Simulation summary

InGa7Te3Se5 [P3m1], Al substituting for Ga (site 3 of 7), 1 in 21
functional: HSE06+D3(BJ)
substitutional energy: -0.02 eV

monoclinic SnTaO₃ [C2], (100)-oriented surface, 5.2 Å thick film
functional: HSE06
computed smallest direct gap: 1.931 eV

tetragonal Ru₂Al₃ [I4/mmm], lithium atom occupying an aluminum lattice site (next to 6 Al and 8 Ru), 1/15 substitution
functional: r²SCAN
substitutional energy: 2.32 eV

CoRuPt2Ni6Al6 [Imm2]
functional: vdW-DF2
remark: doubtful: it includes the strain energy of another functional's geometry
mixing enthalpy with respect to Amm2 CoPtNi₃Al₃ and Amm2 RuPtNi₃Al₃: 1.793 meV per atom

orthorhombic As₂Se₃ [Pnma]
functional: HSE06
computed energy gap: 1.35 eV
measured: As2Se3 (amorphous): optical gap 1.8 eV (approximate)

monoclinic SrBi₂O₄ [C2/m], palladium atom occupying a bismuth lattice site (site 2 of 2), 25% Pd-doped
functional: TASK
net magnetic moment of the simulation cell (spin only): 0.999 Bohr magnetons
maximum local spin moment: 0.386 Bohr magnetons

tetragonal Cs₅AgO₂Te [P4/mmm], neutral tellurium-on-silver antisite defect, 36 atoms/cell
functional: PBEsol
net magnetic moment of the simulation cell (spin only): 1 Bohr magnetons
maximum local spin moment: 0.190 Bohr magnetons

hexagonal TiPo [P6₃/mmc], (112̄0)-oriented surface, 9.3 Å thick film
functional: LDA
DOS near EF (about ±0.4 eV): 1.288 states/eV per atom

rhombohedral Nb₃Ru₄Ga [R3̄m]
functional: HSE06
ΔEf: -0.53 eV atom⁻¹

hexagonal SrPd₂Ga₃ [P6/mmm], neutral vacant gallium site, 36 atoms/cell
functional: PBEsol
DOS near EF (about ±0.4 eV): 0.506 states/eV per atom

trigonal RaCd₂Sb₂ [P3̄m1]
functional: PBEsol
computed energy gap: 0.00 eV

orthorhombic TaRhP [Pnma], (001)-oriented surface, 3.6 Å thick film
functional: HSE06
computed energy gap: 0.00 eV
measured: bulk TaRhP (C37 (Co2Si type), Pnma): band gap 0 eV (a metal, no gap)

monoclinic MgInF₅ [C2/c]
functional: PBEsol+D3(BJ)
computed widest band gap in the vicinity of the Fermi level: 4.612 eV
computed energy of the lowest unoccupied state relative to the highest occupied state: 4.612 eV

Sc₅GeS₄, slab model of the (110) surface, ~12 Å slab cut parallel to {210} of the cubic parent structure, with Y occupying the outermost Sc sites
functional: mBEEF
WF: 2.25 eV

tetragonal Cu₃SbTe₄ [I4̄2m], (100)-oriented surface, 9.0 Å thick film
functional: r²SCAN
average nearest-neighbor distance: 2.559 Å
film thickness (nucleus to nucleus): 8.912 Å
min. internuclear distance: 2.487 Å

SnBiSe3 [P21/m]
functional: PET-OMat-S (machine-learned potential)
compression modulus: 25 GPa

tetragonal SnSi₂As₄ [P4̄2m], aluminum atom occupying a tin lattice site, 1/4 substitution
functional: PBEsol
substitutional energy: -0.25 eV

rhombohedral Ti₂V₂C₃N [R3̄m], (112̄0)-oriented surface, 7.4 Å thick film
functional: PBEsol
computed energy gap: 0.00 eV

tetragonal VPt₃Zn₂ [P4/mmm], (101)-oriented surface, 10.7 Å thick film
functional: HSE06
remark: doubtful: it includes the strain energy of another functional's geometry
surface energy per unit area: 2.00 J/m^2

tetragonal Zr₅GeN₈ [I4̄]
functional: WC
remark: doubtful: it includes the strain energy of another functional's geometry
ΔEf: -1.27 eV atom⁻¹

TiNb2C2 [C2/c], Zr substituting for Ti, 1 in 6
functional: OFR2
remark: doubtful: it includes the strain energy of another functional's geometry
substitutional energy: 0.23 eV

Pd3C [P6322]
functional: PBEsol
computed energy gap: 0.00 eV

La2NTe [Cccm], Br substituting for Te, 1 in 8
functional: LDA
remark: doubtful: it includes the strain energy of another functional's geometry
substitutional energy: -0.55 eV

β-CuCNS [P6₃mc], tellurium atom occupying a sulfur lattice site, 1/8 substitution
functional: r2SCAN+D3(BJ)-ATM
substitutional energy: 1.28 eV

tetragonal Sr₂Rh₂GeSi [P4mm], neutral vacant strontium site (next to 4 Rh and 4 Si), 24-atom supercell, referenced to the pure elements
functional: optB88-vdW
remark: doubtful: it includes the strain energy of another functional's geometry
formation energy: 2.57 eV

EuHBr [P4/nmm], (100) surface, 10.1 Å film
functional: TASK
CBM depth below vacuum: 0.63 eV

AgCu3Zn4 [P4/mmm], neutral Zn vacancy, 32-atom cell, from the pure elements
functional: HSE06
remark: doubtful: it includes the strain energy of another functional's geometry
formation energy: 1.04 eV

orthorhombic LaPdSn₂ [Cmcm], (100)-oriented surface, 11.2 Å thick film
functional: PBEsol
surface energy per unit area: 1.06 J/m^2

rhombohedral Ca₂Pt₃Sb [R3̄m], neutral antimony-on-platinum antisite defect, 24-atom supercell, referenced to the pure elements
functional: MS2
remark: doubtful: it includes the strain energy of another functional's geometry
formation energy: 0.97 eV

hexagonal MnPt₃ [P6₃/mmc], chromium atom occupying a manganese lattice site, 25% Cr-doped
functional: r²SCAN
DOS near EF (about ±0.4 eV): 0.932 states/eV per atom
spin polarization around the Fermi energy: 24.07 %
net magnetic moment of the simulation cell (spin only): 17.45 Bohr magnetons
maximum local spin moment: 4.093 Bohr magnetons

tetragonal Cs₂IrCl₄Br₂ [I4/mmm], (100)-oriented surface, 7.4 Å thick film
functional: PBEsol
DOS near EF (about ±0.2 eV): 0.827 states/eV per atom
spin polarization around the Fermi energy: -79.07 %
maximum local spin moment: 0.533 Bohr magnetons

hexagonal WNi₂ [P6/mmm], (101̄0)-oriented surface, 10.5 Å thick film
functional: AM05
surface energy per unit area: 3.29 J/m^2